## interstitial H near the a-Al₂O₃/a-In₃GaZn₂O₈ interface, depth of 2.8 Å in amorphous In₃GaZn₂O₈ from interface 1, 1 O neighbor(s) in charge state +1, 1 In and 1 Zn neighbor(s) in charge state -1
HISS results
remark: one site in one model; shallow levels aren't counted; its depth differs with its charge
stable charge state across the a-In₃GaZn₂O₈ band gap: 1 e

## bare Cu(111) versus 4H-SiC(0001), with one OH on each top Si atom, initial uptake of HfCl4 with no inhibitor, precursor supplied at 10 Pa
transition-state theory on r2SCAN+rVV10 (no better than guessing on published processes) results
remark: this method missed its lab check on sticking probabilities; first steps on ideal surfaces, not a film's selectivity; the limits are for a further step that takes 1 s or no time; this approach missed its lab check on selectivity
lower bound of log10 of the Cu(111)-to-hydroxylated-SiC uptake-rate ratio at 150 °C: -3.0
lower bound of log10 of the Cu(111)-to-hydroxylated-SiC uptake-rate ratio at 250 °C: -5.5
lower bound of log10 of the Cu(111)-to-hydroxylated-SiC uptake-rate ratio at 350 °C: -7.2
log₁₀ of uptake rate on Cu(111) over hydroxylated SiC (upper limit, 150 °C): 0.0
log₁₀ of uptake rate on Cu(111) over hydroxylated SiC (upper limit, 250 °C): 0.0
log₁₀ of uptake rate on Cu(111) over hydroxylated SiC (upper limit, 350 °C): 0.0

## gas-phase dissociative electron attachment e⁻ + LaH(vinyl)2 → La(vinyl)2 + H⁻
B2GP-PLYP-D3(BJ)//ωB97X-D3(BJ) results
remark: not checked against measurements
thermochemical threshold E_th(0 K): 2.35 eV

## reaction Ge(NH₂)(g) + e⁻ → Ge⁻(g) + NH₂(g)
CCSD(T)//ωB97X-D3(BJ) results
remark: not checked against measurements
thermochemical threshold E_th(0 K): 2.34 eV

## SiO₂(101) (α-cristobalite) with a surface hydroxyl density of 4.9 nm⁻² in the form of single silanols, etch step (*O)3Si(CH3) + O(g) → (*O)3Si(CH2•) + OH(g) (O• taking H), 1.63 nm² supercell
r2SCAN+rVV10 results
zero-point energy contribution to the activation energy from the adsorbed state: -0.09 eV
ZPE correction to E_TS (referenced to separated reactants): -0.07 eV
ΔZPE_ads (before reaction): 0.02 eV
ZPE correction to the reaction energy (separated reactants → separated products): -0.14 eV

## reduced-density amorphous InGaZnO₄ (ρ = 5.24 g cm⁻³), O atom (bonded to 2 In and 1 Ga; 3.60 Å from the defect) at an O vacancy (charge 0; the missing O was bonded to 1 In, 1 Ga and 1 Zn; nearest metals Ga at 1.5 Å, In at 1.9 Å, Zn at 3.0 Å, Zn at 3.4 Å and Zn at 3.7 Å)
HSE06 on r2SCAN geometries results
remark: such values missed their lab check; a learned potential made the glass
¹⁷O quadrupole coupling C_Q (eQV_zz/h): 4.77 MHz

## clean (110) surface of tungsten, O atom (in C8H8O2Ru; bonded to C, and to W of the surface; one of 2 alike) of reacted tricarbonyl(1,3-cyclohexadiene)ruthenium (split into C8H8O2Ru (on W) and CO (on W)), coverage 0.88 × 10¹⁴ cm⁻²
r2SCAN ΔSCF on r2SCAN+rVV10 geometries results
remark: its lab check passed, but had no case like this; other products may be lower
oxygen 1s electron binding energy below the Fermi level after calibration against a single experimental peak: 530.69 eV

## CoCp2 adsorbed on bare Co(0001), coverage 1.19 per nm², intact
r2SCAN+rVV10 results
remark: partly dissociated, with a bond stretched by over 18%; at best metastable, as a reacted form is lower in r2SCAN+rVV10
surface deformation energy: 0.51 eV
molecular deformation energy on adsorption: 4.42 eV
adsorbate-surface interaction energy E_int at the adsorbed geometry: -6.87 eV
adsorption energy contribution from nonlocal vdW correlation: -1.06 eV

## water-induced Ga–P bond scission in aqueous Ga(OH)₂(H₂O)-PH₂ (a molecular model of GaP), microsolvated by 3 additional waters, hydrolysis in pure water
LC-ωPBE-D3(BJ)/SMD//B3LYP-D4 results
remark: this method missed its lab check; the metal has fewer neighbors than in many solids, so may react far more easily than its film; the metal may hold too few waters; ωB97M-V's barriers on metals are below measured ones
effective activation Gibbs energy at 25 °C (maximum rise above the lowest preceding minimum, reactants included): 56.9 kJ mol⁻¹
per-bond log10 TST rate (rate in s⁻¹) in water alone at T = 25 °C: 2.8

## β-Si₃N₄(0001) surface terminated with 6.0 NH₂ and 6.0 NH per nm², band of the antisymmetric N-H stretch of weakly hydrogen-bonded NH2 bonded to Si (4 modes per cell) at the reacting site before the step N-H* + Hf(MeCp)2Me(OMe) → N-Hf(MeCp)2(OMe)* + CH4, 1.5 nm² surface cell
r2SCAN+rVV10 results
remark: not checked against measurements
infrared band strength per cell for out-of-plane polarisation: 15 km/mol

## cobalt disilicide (CoSi₂) (space group Fm-3m), Si self-interstitial, lowest-energy non-dumbbell interstitial found, in an open site
RPBE + dilute-defect thermodynamics with r2SCAN vibrations results
remark: not checked against measurements; the vibrations may not be converged with the k-points
lg c_d at thermal equilibrium, 400 °C, stoichiometric material, c_d per lattice site: -19.7
log10 c_eq (per lattice site) at 400 °C, Co-rich by 0.2 at.%: -21.6
log10 c_eq (per lattice site) at 400 °C, Si-rich by 0.2 at.%: -18.4

## H₃PO₄-assisted hydrolysis of the Si–O bond in the SiO₂ cluster model Si(OH)₃-OSi(OH)₃ in aqueous solution, plus 3 explicit H2O, etchant conc. 1 M, proceeding associatively
LC-ωPBE-D3(BJ)/SMD//B3LYP-D4 results
remark: this method missed its lab check; in ωB97M-V/SMD it lies below a neighboring minimum, so is no barrier from that side
Gibbs energy ΔG of transition state 2 (transfer of hydrogen) relative to the infinitely separated reactants at 25 °C: 74.3 kJ mol⁻¹

## the gas-phase dissociative electron attachment e⁻ + FeCl2(CO) → FeCl2⁻ + CO
CCSD(T)//ωB97X-D3(BJ) results
remark: not checked against measurements
thermochemical threshold E_th(0 K): -1.44 eV

## In-Ga-O in the amorphous phase (In:Ga at. ratio 1:5), O atom (bonded to 2 In and 2 Ga; 3.35 Å from the defect) at interstitial H (charge -1; as a hydroxyl; nearest metals Ga at 2.5 Å, Ga at 2.5 Å, Ga at 2.7 Å, Ga at 3.0 Å and Ga at 3.1 Å)
r2SCAN results
remark: such values missed their lab check; a learned potential made the glass; metals trap two of the electrons, and in HSE06 such forms are almost never as stable as charge +1; includes a lasting rearrangement of the glass
¹⁷O quadrupole coupling C_Q (eQV_zz/h): 2.17 MHz
asymmetry parameter of the nuclear quadrupole interaction: 0.43

## V_O defect in amorphous In-Ga-Zn oxide, In/Ga/Zn = 5/1/6, independent structural model 1 with 162 atoms
r2SCAN + transition-state theory results
remark: a learned potential made the glass; not checked against measurements; the highest saddle's energy is only estimated
base-10 logarithm of the defect diffusivity in cm²/s at 100 °C in the +2 charge state: -16.1
base-10 logarithm of the defect diffusivity in cm²/s at 200 °C in the +2 charge state: -13.4
base-10 logarithm of the defect diffusivity in cm²/s at 300 °C in the +2 charge state: -11.6
base-10 logarithm of the defect diffusivity in cm²/s at 400 °C in the +2 charge state: -10.4

## reaction (EtCp)* → cyclo[C(CHCH3)CHCHCHCH]* + H* on Al/Co-terminated CoAl(110)
RPBE//rev-vdW-DF2 results
activation barrier relative to the adsorbed reactant: 0.49 eV

## an O vacancy near the interface of amorphous ZrO2 on amorphous SiO2, 3.1 Å into the amorphous SiO2 from interface 1, at a site bonded to 2 Si
HSE06 results
remark: one site in one model; this method missed its lab check
a_iso (29Si, atom with the most spin, q = +1): -1153.7 MHz

## 4H-carborundum, interstitial F diffusion, path: the lowest for long-range travel within one plane, charge -1
r2SCAN results
remark: a rival form or path lies close; not checked against measurements
volume of migration, defined as +∂E_m/∂p: 4.9 Å3
biaxial strain sensitivity of the activation energy for migration, (001) plane, tension positive: 91 meV/%
lowest (signed) strain coefficient of the migration energy among orientations, under uniaxial tension along [100]: 32 meV/%
(∂E_m/∂ε)_max over orientations, uniaxial stress along [100], tension positive: 45 meV/%

## elementary step *H₂ → 2 *H on Rh(111) in the presence of 2.5 adsorbed EtCp per nm², supercell area of 1.57 nm²
harmonic transition-state theory on r2SCAN+rVV10//rev-vdW-DF2 results
remark: the same calculation in rev-vdW-DF2 missed its lab check on clean surfaces' barriers; an adsorbed state may be short-lived; it may split as it lands; the slab's lower magnetic state isn't used
log10(k_1/s⁻¹), forward step, T = 200 °C: 13.0
log10(k_1/s⁻¹), forward step, T = 300 °C: 12.8
log10(k_1/s⁻¹), forward step, T = 400 °C: 12.5

## C substituting for Si at the (011) twin boundary in C54 TiSi₂, areal solute density 0.88 atoms/nm², lattice parameters ordered a < b < c
PBEsol + Landauer transport results
remark: the same calculation in r2SCAN missed its lab check on pure metals' clean boundaries
solute-induced increase in specific grain boundary resistance: 0.036 fΩ m²
AR: 0.814 fΩ m²
⟨R⟩, average electron reflection probability: 33.2 %
specific Landauer conductance (per unit area): 0.4081 ×10¹⁵ S/m²

## free pair of neutral fluorine and arsenic atoms, CM-frame energies, classical scattering off the repulsive wall of the lowest electronic state found
scalar-relativistic PBE0 results
remark: not checked against measurements
cross section for momentum transfer at an energy of 100 eV: 2.55 Å²
cross section for momentum transfer at an energy of 300 eV: 1.55 Å²
cross section for momentum transfer at an energy of 1000 eV: 0.733 Å²
cross section for momentum transfer at an energy of 3000 eV: 0.331 Å²

## amorphous multicomponent oxide with In, Ga and Zn cations in a mole ratio of 2:3:1, O atom (bonded to 3 Ga; 3.09 Å from the defect) at an O vacancy (charge +2; the missing O was bonded to 1 In and 2 Ga; nearest metals In at 2.1 Å, Ga at 2.3 Å, Ga at 2.5 Å, Ga at 2.6 Å and Ga at 3.5 Å)
r2SCAN results
remark: not checked against measurements; a learned potential made the glass; without the cell's charged background, about 0.2 eV higher per unit of positive charge; with the core hole its sign may differ
initial-state O 1s core-level binding energy shift relative to the O average in the defect-free film: 0.90 eV
O 1s binding energy shift in the initial-state approximation, relative to the same atom without the defect: 0.05 eV

## appearance of Cl⁺ from gaseous WOCl₃ under electron impact (co-products: WOCl₂ + 2 e⁻)
B2GP-PLYP-D3(BJ)//ωB97X-D3(BJ) results
remark: not checked against measurements; a ground state's spin is unsure
thermochemical threshold E_th(0 K): 16.76 eV

## H/Si(001)-(2×1) surface, reaction SiH3CH3(g) + H* → SiH2CH3* + H2(g) (exchange with a surface group; the two bonds swap partners) at a surface Ge atom next to Si, cell area 2.36 nm²
transition-state theory on rev-vdW-DF2//r2SCAN+rVV10 results
remark: not checked against measurements
log_10 r for barrier crossing from the gas phase (r in s⁻¹ per unoccupied site, p = 1 Torr, T = 400 °C): -9.0
log_10 r for barrier crossing from the gas phase (r in s⁻¹ per unoccupied site, p = 1 Torr, T = 600 °C): -6.0
log_10 r for barrier crossing from the gas phase (r in s⁻¹ per unoccupied site, p = 1 Torr, T = 800 °C): -4.2
log_10 r for barrier crossing from the gas phase (r in s⁻¹ per unoccupied site, p = 1 Torr, T = 1000 °C): -2.8
log10(k/s⁻¹) from the adsorbed state at 400 °C: -0.5
log10(k/s⁻¹) from the adsorbed state at 600 °C: 2.6

## polar orthorhombic (Pca21) ZrO2 with Fe on 12.5% of the cation sites and compensating vacancies on 3.12% of the O sites, stress-free, one quasi-random Zr28Fe4O62 cell, uniform polarization reversal with the polar and spacer layers swapping roles
r2SCAN+rVV10 results
mean anion displacement between the two polarization states, relative to the cations: 0.476 Å
mean effective charge of an anion over its switching displacement: -1.96 e

## layered hexagonal AlN alloyed with B (16.7% of the cation sublattice), flat layers imposed, in-plane cell vectors of the wurtzite phase's (0001) plane scaled by 0% biaxial strain, one special quasi-random Al₄₀B₈N₄₈ cell
LDA results
remark: not checked against measurements
energy relative to the wurtzite film: 366.6 meV per formula unit

## gas-phase reaction [InH2(vinyl)]2 → 2 InH2(vinyl)
PBE0-D3(BJ) results
remark: not checked against measurements
enthalpy of dissociation at 298 K: 90.2 kJ mol⁻¹
entropy change of the reaction at 298 K and 1 bar: 178 J/(mol K)

## Mo(110) with half a monolayer of O adsorbed at three-fold hollows in a (2×1) pattern, C atom (bonded to 2 H, C and Zn, and to Mo of the surface) of intact adsorbed ZnEt2, coverage 0.89 × 10¹⁴ cm⁻²
r2SCAN on r2SCAN+rVV10 geometries results
remark: at best metastable, as a reacted form is lower
atoms-in-molecules (AIM) charge on C in the ground state: -0.40 e
QTAIM charge of C in the presence of the core hole, including the hole's charge: -1.18 e
change in adsorbate Bader electron population from the ground state to the core-hole state (overestimates electron transfer): 0.62

## single Mn atom on suspended graphene with a hexavacancy (one C6 ring missing) whose 6 rim atoms are each saturated with one H
HSE06+rVV10 on r2SCAN+rVV10 geometries results
remark: the same calculation in r2SCAN+rVV10 missed its lab check
E_b at the lowest-energy site, relative to the free atom (positive = bound): 0.38 eV
saddle-point energy for permeation relative to the free atom: 1.63 eV
relative energy of the deepest site (zero: adatom on pristine sheet): -0.34 eV
energy at the through-sheet saddle point with respect to an adatom on the defect-free sheet: 1.66 eV

## yttrium-doped ZrO₂, antipolar orthorhombic phase (Pbca), 6.25% of cation sites doped, 1.56% of oxygen sites vacant as compensation, coherent with the (111) plane of the polar phase at -2% biaxial strain, in its own most stable orientation, one SQS supercell (Zr₃₀Y₂O₆₃)
r2SCAN+rVV10 results
remark: not checked against measurements
energy referenced to the polar Pca21 film: -10.2 meV per formula unit

## gas-phase reaction BH2(OtBu) → BH2 + OtBu
ωB97M(2)//PBE0-D3(BJ) results
remark: not checked against measurements
BDE at 298 K: 592.0 kJ mol⁻¹

## the gas-phase oxidative addition Rh(CH2CHCH2)(CO) + NH3 → RhH(CH2CHCH2)(NH2)(CO)
transition-state theory with Eckart tunneling on CCSD(T)//ωB97X-D3(BJ) results
remark: the same calculation in ωB97M-V missed its lab check on rates; may be far slower at low pressure; the pair may be trapped as a complex; its basis overbinds saddles with such heavy atoms, so the barrier is probably too low
log10 of the high-pressure-limit rate constant (cm³ molecule⁻¹ s⁻¹) at 100 °C: -16.8
log10 of the high-pressure-limit rate constant (cm³ molecule⁻¹ s⁻¹) at 200 °C: -16.1
log10 of the high-pressure-limit rate constant (cm³ molecule⁻¹ s⁻¹) at 300 °C: -15.7
log10 of the high-pressure-limit rate constant (cm³ molecule⁻¹ s⁻¹) at 400 °C: -15.3